DFT results

CH$_3$-functionalized a-SiO$_2$ with 4.1 Si-CH$_3$ sites per nm², surface C atom (bonded to 3 H and Si; 0.7 Å below the surface's top heavy atom; one of 6 alike) by r2SCAN ΔSCF on r2SCAN+rVV10 geometries (remark: its lab check passed, but had no case like this; one small patch, and a learned potential made the glass) -> core-level C 1s binding energy (from the vacuum level, calibrated to one measured line) 289.31 eV